Relaxed structures from a DFT study of a Si vacancy near the interface of Al2O3 on 4H-SiC(0001)

They can include metastable forms and reference structures, such as a clean host or a free molecule. Learned potentials proposed many of the starting structures, and made any amorphous part.

A periodic cell (Al100C150H8O162Si149, charge -2, net moment 2 μB), relaxed in HSE06:
569
Lattice="10.6706 11.0892 0 -11.5242 11.0892 0 0.2194 0.2714 24.2736" pbc="T T T"
C -3.355 11.879 0.114
C 7.74 11.875 0.129
C -0.782 3.073 0.227
C -3.794 3.736 0.219
C -4.622 6.643 0.225
C 0.427 8.198 0.214
C -2.428 8.904 0.248
C -5.521 9.618 0.174
C 5.577 9.617 0.188
C -1.205 14.164 0.221
C -4.22 14.828 0.212
C -7.256 15.522 0.174
C 3.844 15.516 0.183
C -5.049 17.735 0.232
C 0.001 19.288 0.215
C 0.048 0.081 0.293
C -7.678 7.503 0.264
C 3.419 7.508 0.282
C -8.518 10.469 0.27
C 2.578 10.47 0.277
C -0.377 11.171 0.284
C -6.359 12.598 0.307
C 4.738 12.596 0.324
C -2.854 19.991 0.257
C 2.203 2.328 0.365
C 1.28 5.228 0.371
C -1.648 5.971 0.433
C 1.778 13.416 0.377
C 0.854 16.317 0.372
C -2.074 17.058 0.434
Si -2.5 2.512 0.801
Si -6.369 6.183 0.775
Si 4.728 6.181 0.777
Si -4.216 8.391 0.793
Si 6.886 8.39 0.802
Si -5.05 11.346 0.812
Si 6.049 11.344 0.814
Si -2.925 13.6 0.794
Si -5.931 14.349 0.845
Si 0.452 1.83 0.892
Si -3.377 5.441 0.913
Si 1.693 7.006 0.877
Si -7.183 9.195 0.903
Si 3.911 9.2 0.911
Si -10.227 9.892 0.896
Si 0.863 9.891 0.892
Si -2.104 10.675 0.853
Si 8.994 10.67 0.864
Si 0.021 12.92 0.889
Si 5.17 14.35 0.854
Si -3.803 16.525 0.915
Si 1.271 18.096 0.877
Si 2.625 4.044 1.006
Si -1.197 7.694 0.998
Si -8.041 12.154 0.984
Si 3.053 12.152 0.992
Si 2.198 15.135 1.01
Si -1.618 18.779 0.999
Si -0.401 4.733 1.062
Si -0.827 15.819 1.062
C -2.506 2.514 2.728
C -6.37 6.215 2.707
C 4.726 6.218 2.709
C -4.202 8.427 2.697
C 6.9 8.429 2.718
C -2.078 10.664 2.739
C -5.066 11.376 2.718
C 6.036 11.377 2.73
C -2.928 13.601 2.71
C -5.937 14.354 2.734
C 0.483 1.796 2.781
C 2.607 4.021 2.848
C -3.374 5.464 2.793
C 1.74 6.962 2.779
C -1.227 7.703 2.849
C -7.209 9.19 2.758
C 3.882 9.198 2.782
C -10.185 9.919 2.781
C 0.907 9.918 2.779
C 9.017 10.659 2.759
C 3.038 12.139 2.833
C -8.06 12.15 2.811
C 0.057 12.885 2.781
C 5.168 14.35 2.755
C -3.8 16.549 2.796
C 1.317 18.05 2.778
C -1.649 18.787 2.849
C -0.389 4.736 2.889
C 2.183 15.106 2.852
C -0.814 15.821 2.889
Si -1.233 1.296 3.399
Si -2.111 4.229 3.438
Si -5.089 4.992 3.393
Si 3.037 5.751 3.42
Si -2.953 7.204 3.416
Si -5.921 7.949 3.359
Si 5.178 7.938 3.362
Si -8.902 8.69 3.427
Si 2.178 8.685 3.416
Si -0.813 9.441 3.426
Si -3.794 10.157 3.369
Si 7.312 10.152 3.382
Si 4.337 10.903 3.418
Si -9.76 11.643 3.433
Si 1.32 11.64 3.423
Si -1.669 12.382 3.395
Si -4.645 13.104 3.357
Si 6.458 13.11 3.369
Si -7.617 13.864 3.435
Si 3.478 13.872 3.44
Si -2.538 15.305 3.441
Si -5.517 16.068 3.395
Si 2.613 16.844 3.421
Si -3.369 18.28 3.414
Si -1.223 20.523 3.425
Si 0.903 3.503 3.465
Si 0.049 6.475 3.467
Si -6.769 10.901 3.456
Si 0.475 14.592 3.466
Si -0.369 17.559 3.467
C -3.652 10.021 5.202
C -6.911 10.864 5.231
C -4.602 13.301 5.192
C 0.901 3.508 5.337
C -2.098 4.236 5.321
C 3.035 5.739 5.31
C 0.049 6.47 5.34
C -2.949 7.193 5.305
C -5.93 7.939 5.266
C 5.172 7.947 5.27
C 2.188 8.682 5.307
C -0.791 9.438 5.311
C 7.306 10.155 5.28
C 4.323 10.902 5.302
C 1.331 11.64 5.309
C -9.79 11.654 5.314
C -1.655 12.385 5.295
C 9.428 12.386 5.296
C 6.447 13.113 5.276
C -7.636 13.864 5.313
C 3.47 13.861 5.32
C 0.482 14.591 5.339
C -2.513 15.328 5.325
C -5.519 16.09 5.29
C 5.586 16.078 5.29
C 2.612 16.822 5.311
C -0.375 17.55 5.34
C -3.37 18.291 5.302
C 1.751 19.749 5.313
C -1.228 20.521 5.308
Si 0.472 1.778 5.937
Si 2.618 4 5.935
Si -0.384 4.738 5.945
Si -3.376 5.48 5.926
Si -6.352 6.236 5.924
Si 4.744 6.227 5.924
Si 1.758 6.96 5.945
Si -1.244 7.712 5.929
Si -4.244 8.444 5.93
Si 6.875 8.433 5.917
Si -7.185 9.224 5.909
Si 3.896 9.174 5.922
Si -10.177 9.917 5.927
Si 0.908 9.913 5.934
Si -2.099 10.67 5.936
Si 9.012 10.658 5.917
Si 6.03 11.388 5.913
Si -8.022 12.102 5.911
Si 3.038 12.133 5.926
Si 0.046 12.866 5.939
Si -2.953 13.589 5.942
Si 8.146 13.605 5.927
Si -5.928 14.341 5.926
Si 5.18 14.357 5.919
Si 2.189 15.098 5.939
Si -0.809 15.825 5.948
Si -3.804 16.561 5.923
Si 1.332 18.05 5.947
Si -1.659 18.793 5.928
C 0.479 1.78 7.821
C 2.616 4.003 7.822
C -0.381 4.738 7.827
C -3.363 5.487 7.808
C 4.747 6.226 7.814
C 1.759 6.952 7.829
C -1.235 7.71 7.808
C -4.229 8.436 7.815
C 6.872 8.437 7.805
C -7.203 9.178 7.819
C 3.891 9.176 7.817
C 0.913 9.906 7.819
C -2.086 10.663 7.816
C 9.007 10.66 7.803
C 6.02 11.385 7.799
C -8.054 12.135 7.806
C 3.04 12.134 7.809
C 0.056 12.865 7.823
C -2.948 13.605 7.825
C 8.144 13.607 7.815
C -5.912 14.356 7.809
C 5.186 14.359 7.807
C 2.191 15.092 7.825
C -0.803 15.824 7.83
C -3.788 16.575 7.806
C 4.323 17.315 7.816
C 1.335 18.037 7.832
C -1.657 18.796 7.806
C 0.487 20.995 7.816
C -5.063 11.383 7.932
Si -0.812 3.002 8.432
Si -1.66 5.991 8.441
Si 0.471 8.18 8.448
Si -2.53 8.942 8.437
Si 8.58 8.932 8.433
Si -5.489 9.713 8.444
Si -8.469 10.42 8.442
Si -0.381 11.132 8.436
Si -3.425 11.865 8.437
Si 7.716 11.879 8.435
Si -6.308 12.59 8.401
Si 4.751 12.631 8.421
Si -9.318 13.357 8.437
Si 1.765 13.367 8.445
Si -1.247 14.089 8.436
Si -4.213 14.856 8.449
Si -7.19 15.576 8.434
Si 3.902 15.592 8.436
Si -2.085 17.074 8.441
Si -5.064 17.796 8.449
Si 3.045 18.557 8.448
Si 0.054 19.271 8.446
Si -0.794 22.222 8.427
Si 1.333 5.222 8.455
Si -4.638 6.721 8.456
Si 3.465 7.45 8.451
Si 5.598 9.662 8.455
Si 2.611 10.415 8.45
Si 6.888 14.87 8.452
Si 0.904 16.317 8.46
C -0.829 2.99 10.313
C -1.639 6.005 10.315
C -4.629 6.7 10.347
C 3.455 7.449 10.349
C 0.483 8.168 10.345
C -2.527 8.943 10.322
C 8.573 8.941 10.312
C -0.363 11.119 10.32
C 7.691 11.873 10.332
C 4.753 12.643 10.294
C -6.361 12.661 10.306
C -1.246 14.081 10.316
C -7.195 15.585 10.331
C 3.904 15.579 10.332
C -2.066 17.094 10.315
C -5.058 17.796 10.336
C 0.059 19.257 10.345
C -0.797 22.209 10.311
C 1.329 5.209 10.362
C -5.516 9.639 10.393
C 5.586 9.656 10.362
C -8.484 10.431 10.361
C 2.613 10.429 10.357
C -3.38 11.882 10.367
C -9.329 13.375 10.355
C 1.775 13.373 10.357
C -4.198 14.89 10.372
C 6.899 14.889 10.368
C 0.903 16.297 10.368
C 3.028 18.534 10.352
Si 0.475 1.766 10.89
Si 2.63 4.006 10.937
Si -0.407 4.729 10.935
Si 4.763 6.222 10.934
Si 0.908 9.886 10.947
Si -2.099 10.664 10.909
Si 9.002 10.659 10.896
Si 0.048 12.854 10.895
Si -2.962 13.593 10.898
Si 8.129 13.594 10.89
Si -5.902 14.354 10.912
Si 5.2 14.36 10.911
Si 2.202 15.096 10.94
Si -0.835 15.816 10.939
Si 4.337 17.314 10.938
Si 0.486 20.979 10.943
Si -3.307 5.544 11.031
Si 1.752 6.924 10.959
Si -1.244 7.731 10.954
Si -4.23 8.425 11.004
Si 6.877 8.422 10.99
Si -7.216 9.169 10.957
Si 3.877 9.168 10.95
Si -5.121 11.391 10.953
Si 5.977 11.384 10.973
Si -8.029 12.168 10.955
Si 3.065 12.16 10.954
Si -3.738 16.631 11.028
Si 1.33 18.013 10.961
Si -1.664 18.815 10.951
H 0.487 1.715 12.367
H 4.732 6.202 12.426
H 0.078 12.807 12.372
H 4.3 17.277 12.431
O -0.51 4.66 12.519
O 9.076 10.741 12.532
O -0.953 15.749 12.523
O 2.789 4.027 12.623
O 1.838 6.878 12.626
O -1.341 7.896 12.613
O -4.173 8.265 12.604
O 6.915 8.293 12.59
O -7.374 9.259 12.62
O 3.752 9.26 12.606
O 0.894 9.688 12.595
O -1.998 10.722 12.551
O 5.748 11.434 12.604
O -5.35 11.457 12.606
O -7.898 12.261 12.645
O 3.213 12.255 12.635
O 8.008 13.533 12.556
O -3.071 13.562 12.572
O -5.897 14.302 12.594
O 5.197 14.287 12.586
O 2.365 15.112 12.625
O 1.413 17.967 12.629
O -1.776 18.995 12.607
O 0.452 20.785 12.593
O -3.074 5.689 12.667
O -3.529 16.81 12.659
Al -6.854 10.849 13.46
Al 4.243 10.834 13.464
Al -7.478 14.011 13.534
Al 3.615 14.013 13.541
Al -3.406 18.517 13.54
Al -1.743 4.113 13.643
Al -2.966 7.421 13.552
Al -2.165 15.16 13.649
Al 1.609 19.599 13.649
Al 2.017 8.491 13.659
Al -0.934 9.443 13.675
Al -1.954 12.128 13.748
Al 9.133 12.141 13.737
Al -4.616 13.444 13.732
Al 6.484 13.458 13.746
Al -1.361 20.535 13.67
Al 2.554 5.418 13.92
Al 2.131 16.52 13.917
O -0.781 2.623 14.134
O -1.185 13.693 14.141
O -0.626 11.115 14.428
O 10.456 11.122 14.416
O -3.356 3.775 14.588
O -2.385 8.897 14.619
O -8.379 10.149 14.606
O 2.724 10.137 14.597
O -3.561 12.115 14.598
O 7.528 12.122 14.598
O -6.382 13.058 14.637
O 4.719 13.06 14.635
O -3.782 14.855 14.593
O -2.82 19.996 14.609
O 3.933 4.399 14.726
O 2.875 7.082 14.721
O 3.513 15.491 14.725
O 2.455 18.178 14.722
O 0.486 8.792 14.772
O 0.06 19.895 14.769
Al -10.027 11.021 14.87
Al 1.084 11.023 14.874
O -9.529 12.736 14.91
O 1.594 12.737 14.904
O 1.267 4.54 14.955
O -1.326 5.221 15.05
O 0.851 15.63 14.954
O -1.746 16.288 15.049
Al 0.694 2.789 15.055
O -5.96 10.492 15.145
O 5.141 10.488 15.141
Al 0.287 13.878 15.059
O -3.459 6.819 15.241
O -3.876 17.909 15.235
Al -3.129 5.139 15.717
Al -3.545 16.227 15.707
Al -4.415 11.191 15.776
Al 6.682 11.192 15.777
Al 0.146 5.482 15.972
Al -0.277 16.568 15.968
Al -7.287 9.626 16.063
Al 3.815 9.621 16.062
Al -2.944 8.385 16.217
Al -6.786 12.46 16.234
Al 4.309 12.464 16.233
Al -3.368 19.474 16.211
Al -7.088 15.474 16.411
Al 4.009 15.479 16.412
Al 2.835 7.162 16.476
Al 2.407 18.256 16.476
O -0.155 2.396 16.642
O 0.967 6.893 16.609
Al 0.372 8.622 16.596
O -10.529 10.664 16.629
O 0.58 10.663 16.629
O -0.562 13.485 16.644
O 0.538 17.985 16.599
Al -0.056 19.714 16.591
O -6.575 8.014 16.827
O 4.526 8.011 16.821
O 2.308 8.88 16.849
O -5.308 15.465 16.766
O 5.792 15.465 16.765
O -8.794 8.884 16.853
O -3.733 10.017 16.89
O 7.365 10.019 16.89
O -5.128 12.475 16.893
O 5.967 12.476 16.893
O -7.635 11.125 17.035
O 3.467 11.122 17.028
O -7.483 13.856 17.13
O 3.616 13.859 17.131
O -1.392 8.461 17.156
O -1.82 19.551 17.153
O -2.211 5.072 17.318
O 3.246 5.534 17.262
O -2.635 16.163 17.315
O 2.819 16.626 17.262
Al 0.225 0.943 17.555
O 0.345 4.707 17.634
Al -0.192 12.03 17.558
O -0.077 15.8 17.633
O -3.813 7.452 17.713
Al -4.68 14.04 17.692
Al 6.412 14.039 17.698
O -4.236 18.543 17.709
Al -1.065 3.574 17.756
Al -1.485 14.664 17.752
Al -9.187 10.44 17.859
Al 1.918 10.436 17.86
O -2.997 13.726 18.086
O 8.094 13.726 18.095
Al -5.476 7.786 18.206
Al 5.626 7.785 18.2
Al 1.878 5.165 18.413
Al -2.465 6.481 18.361
O -9.693 12.185 18.379
O 1.414 12.18 18.381
Al 1.453 16.256 18.416
Al -2.889 17.57 18.357
O -1.443 11.237 18.537
O 9.645 11.238 18.538
O 0.582 9.06 18.63
Al -8.254 13.192 18.57
Al 2.846 13.194 18.574
O 0.152 20.15 18.631
Al -3.97 10.315 18.678
Al 7.13 10.314 18.679
O -5.552 9.487 18.887
O 5.548 9.485 18.887
Al -1.197 9.065 18.981
Al -1.625 20.152 18.981
O -0.478 2.632 19.246
O 2.369 3.549 19.2
O -0.9 13.722 19.243
O 1.945 14.639 19.2
O 2.701 9.988 19.349
O -1.283 7.235 19.421
O -8.408 10.001 19.354
Al -2.378 12.555 19.397
Al 8.716 12.556 19.402
O -5.367 14.553 19.362
O 5.727 14.553 19.367
O -1.71 18.326 19.421
O -5.742 6.465 19.522
O 5.357 6.465 19.515
O -4.149 11.902 19.541
O 6.943 11.9 19.547
O -6.928 12.277 19.482
O 4.17 12.275 19.484
O -2.905 9.304 19.609
O 8.193 9.305 19.614
O 1.693 6.429 19.683
Al -6.793 10.466 19.676
Al 4.31 10.466 19.678
O 1.267 17.519 19.686
O -2.973 5.515 19.765
Al 1.78 8.418 19.845
O -3.398 16.606 19.761
Al 1.353 19.51 19.842
Al -5.053 16.209 19.947
Al -4.63 5.122 19.951
Al 1.004 2.838 20.12
Al 0.579 13.93 20.12
Al -5.62 13.148 20.46
Al 5.479 13.146 20.465
O -7.716 8.13 20.601
O 3.374 8.122 20.619
Al -1.672 6.291 20.927
Al -2.1 17.38 20.927
O -0.89 9.704 20.95
O 1.086 12.46 21.047
O -1.319 20.793 20.96
Al -6.676 6.896 21.078
Al 4.426 6.888 21.067
O -10.017 12.458 21.05
O 0.677 4.18 21.2
O -1.911 12.249 21.2
O 9.181 12.247 21.205
O 0.254 15.27 21.2
Al 1.503 5.81 21.431
Al -2.578 9.191 21.411
Al 8.518 9.189 21.417
O -6.588 10.32 21.438
O 4.511 10.317 21.44
Al 1.077 16.901 21.434
O 1.367 9.087 21.529
Al -0.377 11.354 21.498
Al 10.718 11.354 21.504
O 0.94 20.164 21.527
O 3.418 5.469 21.604
O -7.114 13.645 21.609
O 3.985 13.641 21.614
O 2.995 16.556 21.606
O -0.077 6.846 21.731
O -2.819 7.402 21.71
O -0.507 17.931 21.734
O -3.248 18.49 21.712
O -4.651 5.148 21.785
O -4.324 13.432 21.784
O 6.773 13.429 21.793
O -5.078 16.239 21.78
O -5.367 7.878 21.857
O 5.727 7.872 21.86
O -1.853 4.697 22.017
Al -8.072 9.326 22.049
O -3.83 10.361 21.96
O 7.263 10.357 21.972
O -2.279 15.786 22.012
Al 3.025 9.327 22.053
Al -8.55 12.533 22.14
Al 2.546 12.53 22.143
Al -3.271 12.034 22.383
Al 7.826 12.03 22.39
Al -3.443 3.959 22.53
Al -0.007 8.523 22.542
Al -5.343 9.599 22.492
Al 5.748 9.59 22.5
Al -3.869 15.047 22.525
Al -0.434 19.609 22.544
Al -4.212 6.787 22.576
Al -7.594 15.154 22.628
Al 3.507 15.153 22.631
Al -4.639 17.872 22.58
Al -0.26 4.219 22.748
Al -0.685 15.311 22.746
O -8.348 10.958 23.037
O 2.762 10.96 23.047
O -7.579 8.026 23.12
O 3.531 8.054 23.143
O -1.735 9.145 23.122
O -0.025 11.436 23.144
O -2.167 20.229 23.131
O 2.592 2.824 23.181
O 1.221 5.271 23.229
O -11.146 11.434 23.152
O 2.177 13.904 23.194
O 0.801 16.357 23.229
H -6.16 12.861 23.488
H 4.931 12.862 23.505
H -1.379 6.291 23.619
H -1.805 17.376 23.619
